At the LDA level, ZrSSe(S-Zr-Se)/ZrS2 on sliding AbC AcB → AbC BaC, ZrSSe on top and its atoms listed from the bottom (site order bottom to top, uppercase = anion, coherently strained layers) (remark: not checked against measurements) shows a maximum lateral shear stress between the layers, starting from AbC BaC stacking of 226 MPa.
According to LDA, ZrSSe(Se-Zr-S)/SnS2 on sliding AbC AcB → AbC BaC, ZrSSe on top and its atoms listed from the bottom (site order bottom to top, uppercase = anion, coherently strained layers) (remark: not checked against measurements) has a maximum lateral shear stress between the layers, starting from AbC BaC stacking of 508 MPa.
At the LDA level, a bilayer of WSiGeN4 (N-Si-N-W-N-Ge-N from the bottom) on MoSi2N4 sliding from AbBcBbA BcCaCcB to AbBcBbA CaAbAaC stacking (sites lettered from the bottom, anions in capitals, strained to a common lattice) (remark: not checked against measurements) shows a peak interlayer shear stress (out of AbBcBbA CaAbAaC stacking) of 442 MPa.
At the r2SCAN+rVV10 level, an antiparallel bilayer of CdI2-type ZnCl2 sliding from AbC AcB to AbC BaC stacking (sites lettered from the bottom, anions in capitals) (remark: not checked against measurements; rough, as the fitted sliding curve is poor; the shear stress is rough) shows an interlayer shear strength of 231 MPa.
At the optB86b-vdW level, antiparallel BL HfS2 in the AbC AcB → AbC BaC sliding transition (stacking order: bottom → top, anions: uppercase) (remark: not checked against measurements) shows an interlayer shear strength of 249 MPa.